Computed values

beta-silicon nitride, manganese at the silicon position, charge +1, spin 1, about Cs symmetry, nucleus: Si with 4 N at 1.72 to 1.78 Å, 3.02 Å from the atom with the most spin by DD-PBE0 on HSE06 geometries (remark: the isotropic part lacks core polarization) → isotropic ²⁹Si hyperfine coupling a -8.40 MHz, axial ²⁹Si hyperfine coupling b (A∥ = a + 2b) -0.99 MHz